| Compound | Space group | Case | Method | Remark | Hole mass (harmonic mean over directions) [m_e] |
|---|---|---|---|---|---|
| CsClF6 | R-3 | - | DFT (r2SCAN) | doubtful | 4.453 |
| ordered GaSe0.75S0.25 | Cm | - | DFT (LDA) | - | 0.271 |
| Cs2NaScH6 | Fm-3m | - | rSCAN | - | 1.698 |
| LuAlH6 | Fm-3m | - | DFT (r2SCAN) | doubtful | 0.666 |
| Hf3ZrTi2S4Se8 | P1 | - | DFT (r2SCAN) | doubtful: the cell may not be fully relaxed | 0.543 |
| Cs2CaI2Cl2 | I4/mmm | - | WC | - | 1.183 |
| Mg5S3TeSe | Imm2 | - | MS2 | - | 0.410 |
| 1T-hafnium(IV) sulfide | P-3m1 | atomically thin sheet, 3L | rev-vdW-DF2 | - | 0.269 |
| ordered Ba0.5Ca0.5Te2 | P4/nbm | - | DFT (r2SCAN) | - | 0.365 |
| Ti4Fe2PdPtSb4 | I-4 | - | DFT-PBEsol | doubtful | 0.714 |
| Mg5S3Te2 | Immm | - | TASK | - | 0.418 |
| Y2CdZnAs2O2 | P-4m2 | - | r²SCAN+D3(BJ)-ATM | - | 0.383 |